monoclinic BaAl₂HfO₆ (No. 11) / GGA-PBEsol / average of the 4 shortest interatomic distances from the Hf site: 2.000 Å
monoclinic Hf₂SSe₃ (No. 5) / GGA-PBEsol / average of the 4 shortest interatomic distances from the Hf site: 2.473 Å
HfSi2N4 (Cc) / GGA-PBEsol / average of the 4 shortest interatomic distances from the Hf site: 2.082 Å
monoclinic HfSi₂O₆ (No. 5) / GGA-PBE / average of the 4 shortest interatomic distances from the Hf site: 1.950 Å
monoclinic SnHfSi₂O₈ (No. 5) / GGA-PBE / average of the 4 shortest interatomic distances from the Hf site: 1.934 Å
monoclinic HfSiO₄ (No. 15) / GGA-PBEsol / average of the 4 shortest interatomic distances from the Hf site: 1.929 Å
monoclinic HfSi₃O₈ (No. 5) / GGA-PBEsol / average of the 4 shortest interatomic distances from the Hf site: 1.927 Å